PdNi$_{3}$Zr$_{2}$HfAs$_{4}$ (space group Pm, No. 6) / r2SCAN / ΔE$_{f}$ -0.85 eV atom⁻¹
NaK$_{3}$F$_{6}$ (space group C2/c, No. 15) / r2SCAN / ΔE$_{f}$ -2.35 eV atom⁻¹
NaC$_{3}$O$_{3}$ (space group Fddd, No. 70) / r2SCAN / ΔE$_{f}$ -0.98 eV atom⁻¹
BiNa$_{3}$Cl$_{6}$ (space group R$\bar{3}$, No. 148) / r²SCAN+rVV10 / ΔE$_{f}$ -1.76 eV atom⁻¹